Computed values

LDA run on intermetallic Co5Ir [P4/mmm] (remark: doubtful: it includes the strain energy of another functional's geometry) finished: E_f = 0.1 eV/atom
HSE06 run on GeMnSe4 [C2/m] (remark: doubtful: it includes the strain energy of another functional's geometry) finished: E_f = -0.3 eV/atom